According to DFT-r2SCAN, La3Ni2In4 (space group C2/m) has a real part ε1 of the complex permittivity for 633 nm light of 2.6 and an imaginary part of the relative permittivity at 633 nm of 22. At the r²SCAN+U level, Ca2ScWO6 (space group P2_1/c) shows a rigidity modulus of 82.7 GPa, a Young's modulus of 212 GPa, a lateral contraction ratio ν of 0.28, a density ρ of 5.56 g/cm^3, a bulk modulus of elasticity of 164 GPa and a universal elastic anisotropy index of 0.16. At the DFT-r2SCAN level, RaGdB12 (space group P4/mmm) shows an average QTAIM charge of Ra of 1.41 e, an average QTAIM charge of Gd of 1.87 e and an average QTAIM charge of B of -0.27 e. At the DFT-r2SCAN level, La3Mg7Pt4 (space group C2/m) shows a C11 of 105 GPa, a C12 of 65.6 GPa, a C13 of 39.6 GPa, a C22 of 99.0 GPa, a C23 of 61.7 GPa and a C33 of 94.5 GPa. At the DFT-r2SCAN level, Ag12Ga6Al (space group R-3) shows an average volume per atom of 17 Å³ per atom. According to DFT-r2SCAN, CoPt2S4 (space group Imma) has a cobalt 3d occupation number per atom of 7.7, an occupied Co 3d band center relative to the Fermi level of -2.01 eV, a platinum 5d occupation number per atom of 8.5, an occupied Pt 5d band center relative to the Fermi level of -3.89 eV, a sulfur 3p occupation number per atom of 4.4 and an occupied S 3p band center relative to the Fermi level of -4.79 eV. At the DFT-r2SCAN level, Cd2ZnS3 (space group Imm2) shows a C11 of 98.2 GPa, a C12 of 37.0 GPa, a C13 of 56.2 GPa, a C22 of 104 GPa, a C23 of 58.9 GPa and a C33 of 84.2 GPa. At the r²SCAN+rVV10 level, Sc3SeI4Br3 (space group P3m1) shows an average QTAIM charge of Sc of 1.83 e, an average QTAIM charge of Se of -1.08 e, an average QTAIM charge of I of -0.61 e and an average QTAIM charge of Br of -0.66 e.